1. MgZnO2 [P4/mmm]: LDA (remark: doubtful: it includes the strain energy of another functional's geometry) excess enthalpy over a mechanical mixture of Fm-3m ZnO and Fm-3m MgO -9.781 meV per atom